First-principles data

## Rh2TaGa in I4/mmm, No. 139
DFT (r2SCAN) results
worst-axis resistivity scaling figure of merit ρ0 × λ: 51.3 ×10⁻¹⁶ Ω m²

## LaCoAl in P21/c, No. 14
DFT (r2SCAN) results
worst-axis resistivity scaling figure of merit ρ0 × λ: 33.4 ×10⁻¹⁶ Ω m²

## TiSbS4 in C2/m, No. 12
r2SCAN+rVV10 results
worst-axis resistivity scaling figure of merit ρ0 × λ: 130 ×10⁻¹⁶ Ω m²

## Sc5InGa6 in Immm, No. 71
DFT (r2SCAN) results
worst-axis resistivity scaling figure of merit ρ0 × λ: 38.5 ×10⁻¹⁶ Ω m²

## CaCuSi in Imm2, No. 44
DFT (r2SCAN) results
worst-axis resistivity scaling figure of merit ρ0 × λ: 41.3 ×10⁻¹⁶ Ω m²

## RuIr5 in P4/mmm, No. 123
DFT (r2SCAN) results
worst-axis resistivity scaling figure of merit ρ0 × λ: 5.29 ×10⁻¹⁶ Ω m²

## KOs2O8 in P-1, No. 2
r2SCAN+rVV10 results
worst-axis resistivity scaling figure of merit ρ0 × λ: 181 ×10⁻¹⁶ Ω m²
transport spin polarization Pt: 100 %

## Sc5TiRh6 in Cmmm, No. 65
DFT (r2SCAN) results
worst-axis resistivity scaling figure of merit ρ0 × λ: 16.0 ×10⁻¹⁶ Ω m²

## ScRh2B2 in I4/mmm, No. 139
DFT (r2SCAN) results
worst-axis resistivity scaling figure of merit ρ0 × λ: 13.9 ×10⁻¹⁶ Ω m²

## Sc3Zr in P-6m2, No. 187
DFT (r2SCAN) results
worst-axis resistivity scaling figure of merit ρ0 × λ: 25.3 ×10⁻¹⁶ Ω m²
transport spin polarization Pt: 8 %

## Sc3Ga in Immm, No. 71
DFT (r2SCAN) results
worst-axis resistivity scaling figure of merit ρ0 × λ: 18.6 ×10⁻¹⁶ Ω m²

## SrPdIn2 in Cmcm, No. 63
DFT (r2SCAN) results
worst-axis resistivity scaling figure of merit ρ0 × λ: 21.8 ×10⁻¹⁶ Ω m²

## Co5Ni in P-62m, No. 189
DFT (r2SCAN) results
worst-axis resistivity scaling figure of merit ρ0 × λ: 7.86 ×10⁻¹⁶ Ω m²
transport spin polarization Pt: 61 %

## BaZn3Ga4 in P4/mmm
DFT (r2SCAN) results
worst-axis resistivity scaling figure of merit ρ0 × λ: 38.0 ×10⁻¹⁶ Ω m²

## Ti6Sb2P in P-62m, No. 189
DFT (r2SCAN) results
worst-axis resistivity scaling figure of merit ρ0 × λ: 29.8 ×10⁻¹⁶ Ω m²

## ScCo2Ni4 in I4/mmm, No. 139
DFT (r2SCAN) results
worst-axis resistivity scaling figure of merit ρ0 × λ: 11.5 ×10⁻¹⁶ Ω m²
transport spin polarization Pt: 29 %

## Y2Au2Al in P4/mbm, No. 127
DFT (r2SCAN) results
worst-axis resistivity scaling figure of merit ρ0 × λ: 21.3 ×10⁻¹⁶ Ω m²

## Y2AuGe2 in C2/m
DFT (r2SCAN) results
worst-axis resistivity scaling figure of merit ρ0 × λ: 38.3 ×10⁻¹⁶ Ω m²
transport spin polarization Pt: 22 %

## Y5ZrZn4 in P4/mmm
DFT (r2SCAN) results
worst-axis resistivity scaling figure of merit ρ0 × λ: 29.8 ×10⁻¹⁶ Ω m²

## CaMg9Au2 in I41/amd, No. 141
DFT (r2SCAN) results
worst-axis resistivity scaling figure of merit ρ0 × λ: 29.3 ×10⁻¹⁶ Ω m²

## CrFeCoNi in Pm, No. 6
DFT (r2SCAN) results
worst-axis resistivity scaling figure of merit ρ0 × λ: 17.9 ×10⁻¹⁶ Ω m²
transport spin polarization Pt: 60 %

## HfNb2Te4Se2 in P3m1, No. 156
r2SCAN+rVV10 results
worst-axis resistivity scaling figure of merit ρ0 × λ: 478 ×10⁻¹⁶ Ω m²
transport spin polarization Pt: -11 %

## Hf2Pd9Zn in P4/mmm, No. 123
DFT (r2SCAN) results
worst-axis resistivity scaling figure of merit ρ0 × λ: 27.8 ×10⁻¹⁶ Ω m²

## CoIrSe6 in P-1, No. 2
DFT (r2SCAN) results
worst-axis resistivity scaling figure of merit ρ0 × λ: 471 ×10⁻¹⁶ Ω m²

## Mg8Ga3Sn3 in P-1, No. 2
DFT (r2SCAN) results
worst-axis resistivity scaling figure of merit ρ0 × λ: 16.1 ×10⁻¹⁶ Ω m²

## V3Cr3B8 in Pmm2
DFT (r2SCAN) results
worst-axis resistivity scaling figure of merit ρ0 × λ: 25.1 ×10⁻¹⁶ Ω m²

## Ba2CaPd2 in Immm, No. 71
DFT (r2SCAN) results
worst-axis resistivity scaling figure of merit ρ0 × λ: 37.7 ×10⁻¹⁶ Ω m²

## TaNbB in Cmcm, No. 63
DFT (r2SCAN) results
worst-axis resistivity scaling figure of merit ρ0 × λ: 15.8 ×10⁻¹⁶ Ω m²

## Sc2TiNiCu2Al3 in Amm2, No. 38
DFT (r2SCAN) results
worst-axis resistivity scaling figure of merit ρ0 × λ: 78.5 ×10⁻¹⁶ Ω m²

## Er2Zn17 in R-3m, No. 166
DFT (r2SCAN) results
worst-axis resistivity scaling figure of merit ρ0 × λ: 20.3 ×10⁻¹⁶ Ω m²

## LaFe6Ga6 in Immm, No. 71
DFT (r2SCAN) results
worst-axis resistivity scaling figure of merit ρ0 × λ: 19.7 ×10⁻¹⁶ Ω m²
transport spin polarization Pt: 45 %

## AgZnSb in C2/m
DFT (r2SCAN) results
worst-axis resistivity scaling figure of merit ρ0 × λ: 126 ×10⁻¹⁶ Ω m²